Calculated properties

crystal	case	theory	remark	result
pristine Ru(0001)	reaction Hf(NMe2)4 → C8H23HfN4* + H* (by C-H scission; Hf(NMe2)4 = tetrakis(dimethylamido)hafnium) at a full inhibitor layer of chlorotrimethylsilane (bound by SiMe3Cl → SiC3H8Cl* + ½ H2; 1.9 per nm²), 1.57 nm² cell, gas at 10 Pa	transition-state theory on rev-vdW-DF2//r²SCAN+rVV10	not checked against measurements; an unconfirmed saddle; other bonds change too; the inhibitors move aside, over an unknown barrier; with estimated vibrations	log10 of the backward rate constant (s⁻¹) at 250 °C 6.9; log10 of the reactive sticking coefficient at 250 °C 0.0
reaction HF + Ge(OH)3(OGeF(OH)2) → GeF2(OH)2 + Ge(OH)4 in aqueous solution	undissociated molecules at 1 mol/L in pure water, no explicit solvent	ωB97M-V/SMD//B3LYP-D4	checked against only a few measurements; the continuum hydrates HF too weakly	ΔrG(25 °C) -21.6 kJ mol⁻¹; reaction energy (electronic, no ZPE or thermal corrections) -10.3 kJ mol⁻¹
electron-impact dissociative attachment of WO2Cl2 gas forming WO2Cl and Cl⁻	-	r²SCAN-D4//ωB97X-D3(BJ)	not checked against measurements	thermochemical onset at 0 K 1.16 eV
Ag on Zr's site in amorphous Cu50Zr50	mean over sites	RPBE on r²SCAN geometries	the same calculation in r2SCAN missed its lab check; a learned potential made the glass; only 1 site gave a value; sites were chosen for an easy hop of the host's atom	activation energy of the vacancy hop relative to that of Zr itself (difference in barriers minus vacancy binding) 0.30 eV
Hf–O bond cleavage by HF in the hafnium silicate cluster model HfF3-OSi(OH)3 in aqueous solution	3 further explicit waters, etchant at 1 mol/L, a path on which the metal first binds the new group	ωB97M-V/SMD//B3LYP-D4	this method missed its lab check; includes the metal's uptake of water; the metal may hold too few waters; forms with a further bridge, which can be much lower, were left out	product-complex free energy at 25 °C, referenced to the free reactants -100.3 kJ mol⁻¹
alpha-rhombohedral elemental boron	-	r²SCAN+rVV10	-	percentage deviation of the relaxed volume from the rev-vdW-DF2 result -0.2 %
amorphous HfO2 on amorphous SiO2	Si atom (bonded to 4 O at 1.57 to 1.74 Å; 2.2 Å from the defect's centre; 1.6 Å into the amorphous SiO2 from the interface) at an O vacancy (charge +2; 3.1 Å into the amorphous SiO2 from the interface) in a stack	HSE06 ΔSCF	atoms' shifts narrowly missed their lab check; one small model of the interface; includes a wider rearrangement of the stack; the frozen core made Si's shifts 12% too large in test molecules; not converged with the cell's size	defect-induced shift in the Si 2p binding energy of the same atom 0.32 eV
the reaction cyclo[C(CH2CH3)(SiI)CHCHCHCH]* → (EtCp)* + SiI* on Ni-terminated δ-Ni2Si(100) (axes b < a < c)	-	harmonic transition-state theory on r²SCAN+rVV10//rev-vdW-DF2	the same calculation in rev-vdW-DF2 missed its lab check on barriers; a bond is so stretched that an adsorbate may be little more than its pieces; only an estimate, as no saddle converged	common logarithm of the rate constant of the back reaction in s⁻¹ per site, at 300 °C and unit coverages 2.7